Q: What does r²SCAN+rVV10//rev-vdW-DF2 give for the elementary step NH$_{3}$(ads) + O(ads) → NH$_{2}$(ads) + OH(ads) on tetragonal MoSi$_{2}$(112) with Si termination (remark: not checked against measurements)?
A: The reaction energy at infinite separation of the adsorbed species is -0.59 eV.

Q: What does rev-vdW-DF2//r²SCAN+rVV10 give for the etch step (*Ge)SiCl3 → *GeCl + SiCl2(g) (SiCl2 leaving; once the site has reacted with 2 Cl2) on (2×1) Si$_{0.5}$Ge$_{0.5}$(100) with one chlorine atom chemisorbed on each atom of the surface dimers (at the Si that starts bonded to Cl at 2.07, Cl at 2.07, Cl at 2.08, Cl at 2.69 and Ge at 2.55 Å, whose 2.07 Å bond breaks, whose 2.55 Å bond breaks, 1.22 nm² cell) (remark: r2SCAN+rVV10 missed its lab check on desorption; includes the strain of a crowded layer; may include the relief of strain in an etched pit; one random arrangement of the alloy; other bonds change too)?
A: The rxn energy (to sep. products) is 1.08 eV and the desorption energy of the gas-phase product is 0.43 eV.

Q: What does optB88-vdW//r²SCAN+rVV10 give for the reaction O-H* + MoOCl4 → O-MoOCl3* + HCl at a full inhibitor layer of ethanol (bound by EtOH + OH* → C2H5O* + H2O; 5.4 per nm²) on OH-terminated amorphous Al$_{2}$O$_{3}$ (7.2 OH nm⁻²) (1.11 nm² periodic slab model) (remark: not checked against measurements; one patch of a glass that a learned potential made; the slab has a lower form)?
A: The reaction energy to the adsorbed products, relative to the separated reactants is -0.82 eV.

Q: What does optB88-vdW//rev-vdW-DF2 give for the step from Si$_{3}$H$_{8}$* + Cl* to SiH$_{3}$SiH$_{2}$SiH$_{2}$* + HCl* on the C49-TiSi$_{2}$(021) slab terminated by silicon (axes chosen so that b > c > a) (remark: not checked against measurements; an adsorbate has partly split)?
A: The reaction energy at infinite separation of the adsorbed species is 0.79 eV.

Q: What does rev-vdW-DF2 give for the reaction Rh(C2H4)2(acac)* → Rh(CH3C(O)CHC(CH2)O)(C2H4)2* + H* on Rh(211) (acac: acetylacetonate) (remark: this method puts whole depositions too far uphill)?
A: The reaction energy at infinite separation of the adsorbed species is -1.35 eV.

Task: estimate the rev-vdW-DF2 result for the surface reaction SiH$_{3}$F* → SiH$_{3}$* + F* on the Si-terminated IrSi(011) surface (axes b < a < c) (remark: not checked against measurements).
Answer: reaction energy at infinite separation of the adsorbed species -1.66 eV

Task: estimate the optB88-vdW//r²SCAN+rVV10 result for the reaction Ru(PhEt)(Et-chd) → Ru(PhEt)* + Et-chd (Ru(PhEt)(Et-chd) = (1-ethyl-1,4-cyclohexadiene)(ethylbenzene)ruthenium) on hydroxylated ZrO$_{2}$($\bar{1}$11) in the monoclinic phase, with 4.5 bridging OH/nm² (1.33 nm² periodic slab model) (remark: not checked against measurements; a structure isn't fully relaxed).
Answer: reaction energy to the adsorbed products, relative to the separated reactants -0.47 eV, ΔE, separated reactants → separated products 0.25 eV, net reaction energy with reactants and products at infinite separation and the surface annealed 0.08 eV and desorption energy of the gaseous by-product 0.72 eV

Task: estimate the rev-vdW-DF2//r²SCAN+rVV10 result for the reaction Si(nPr)(OMe)3 → Si(nPr)(OMe)2* + OMe* (Si(nPr)(OMe)3 = trimethoxy(propyl)silane) on clean W(110) (1.13 nm² periodic slab model) (remark: not checked against measurements).
Answer: energy of the adsorbed products relative to the separated reactants, with surface annealing -2.73 eV

Task: estimate the rev-vdW-DF2 result for the reaction CH3C(CH3)NH* → CH3C(CH3)N* + H* on Mo(110) (remark: not checked against measurements).
Answer: reaction energy at infinite separation of the adsorbed species -1.07 eV

Task: estimate the r²SCAN+rVV10 result for the reaction Mo(MeCp)(CO)2(NO) → Mo(CO)2(NO)* + MeCp* (Mo(MeCp)(CO)2(NO) = dicarbonyl(methylcyclopentadienyl)(nitrosyl)molybdenum) on Cu$_{2}$O(100) with 5.6 bridging OH/nm² (model of native copper oxide) (1.43 nm² periodic slab model) (remark: not checked against measurements).
Answer: energy of the adsorbed products relative to the separated reactants, with surface annealing 0.59 eV

Task: estimate the RPBE//r²SCAN+rVV10 result for the reaction C2H5O* → C2H5* + O* at a full inhibitor layer of ethanol (bound by EtOH → C2H5O* + ½ H2; 5.7 per nm²) on clean Ru(0001) (1.57 nm² periodic slab model) (remark: r2SCAN+rVV10 missed its lab check on layers' densities and losses; the products may lie far above their lowest places; the reference surface relaxed to a lower form).
Answer: reaction energy to the adsorbed products 0.61 eV

Task: estimate the RPBE//rev-vdW-DF2 result for the reaction Ta((CH3)3CNH)(NH2)* → Ta((CH3)3CN)(NH2)* + H* on N-terminated ε-TaN(10-11) (remark: this method puts whole depositions too far uphill).
Answer: reaction energy at infinite separation of the adsorbed species -1.05 eV

Q: What does optB88-vdW//rev-vdW-DF2 give for the reaction IrCp(CO)* → Ir(CO)* + (Cp)* on Ir(111) (remark: this method puts whole depositions too far uphill)?
A: The reaction energy at infinite separation of the adsorbed species is 0.15 eV.

Task: estimate the rev-vdW-DF2//r²SCAN+rVV10 result for the etch step *TiF2 + HCl(g) → *TiF2-Cl + H (on 1 O) (HCl splitting its H-Cl bond) on fluorine-terminated (110) face of rutile TiO$_{2}$ with 5.2 bridging and 5.2 singly coordinated F per nm² (starting coordination of one Ti at the site: 4 O at 1.86, 1.90, 1.90, 2.02 Å + 2 F at 1.97, 1.97 Å, A$_{cell}$ = 1.15 nm²) (remark: not checked against measurements; a surface atom is also pulled from its site; sensitive to the slab's thickness; the surface is metastable, as it has a lower form).
Answer: product energy with respect to the separated reactants 0.78 eV

Task: estimate the r²SCAN+rVV10//rev-vdW-DF2 result for the elementary step Mo(NH$_{3}$)F$_{6}$* → MoF$_{6}$* + NH$_{3}$* on the Mo/N termination of β-Mo$_{2}$N(001) (remark: this method puts whole depositions too far uphill; may include the slab's own magnetism; the program warned about an electronic state).
Answer: reaction energy at infinite separation of the adsorbed species 0.09 eV

Q: What does optB88-vdW//rev-vdW-DF2 give for the reaction Al(C2H5)Br2* → Al(C2H5)Br* + Br* on Al-terminated γ-TiAl(110) (remark: this method puts whole depositions too far uphill)?
A: The reaction energy at infinite separation of the adsorbed species is 0.10 eV.